DFT results

We ran Tersoff (force field) on ordered Ge0.25Si0.75 (space group R3m) (+2.4% (0001) biaxial strain, out-of-plane dimension fixed) and found that its minimum optical phonon frequency ω_min at the Γ point (imaginary modes negative) is 140.6 cm-1.

We ran DFT (PBE) on In6SbAs2P3 (space group P31m) (ε_biax = -1% in the (0001) plane) and found that its minimum optical phonon frequency ω_min at the Γ point (imaginary modes negative) is 42.40 cm-1.

We ran PET-OMat-S+D3(BJ) (machine-learned potential) on Bi2Te3 (space group R-3m) and found that its minimum optical phonon frequency ω_min at the Γ point (imaginary modes negative) is 37.91 cm-1.

We ran GFN1-xTB (tight binding) on ordered InP0.5As0.5 (space group P-4m2) (uniaxial [001] strain of -2%) and found that its minimum optical phonon frequency ω_min at the Γ point (imaginary modes negative) is 31.32 cm-1.

We ran MACE-MPA-0 (machine-learned potential) on Co5Rh (space group Pmm2) and found that its minimum optical phonon frequency ω_min at the Γ point (imaginary modes negative) is 71.12 cm-1.

When CuPt-ordered GaAlAs2 (space group R3m) (+1.5% uniaxial strain along [0001]) is calculated with GFN1-xTB (tight binding), the minimum optical phonon frequency ω_min at the Γ point (imaginary modes negative) is 45.89 cm-1.

We ran MACE-MPA-0 (machine-learned potential) on a two-dimensional (2D) nanosheet of TaTeSe and found that its minimum optical phonon frequency ω_min at the Γ point (imaginary modes negative) is 69.46 cm-1.

When ZrPI (space group P3m1) is calculated with vdW-DF2, the minimum optical phonon frequency ω_min at the Γ point (imaginary modes negative) is 72.04 cm-1.